DFT results

r2SCAN+D4 predicts that GeTe (Pnma) has a barrier to sliding of 5.93 meV/Å².